| Formula | Space group | Method | Remark | Enthalpy of mixing ΔH_mix from the P21/m end members SrCaGe2N2 and SrCaSi2N2 [meV per atom] |
|---|---|---|---|---|
| ordered Sr0.5Ca0.5Si0.25Ge0.75N | Pm, #6 | HSEsol | doubtful: it includes the strain energy of another functional's geometry | 6.036 |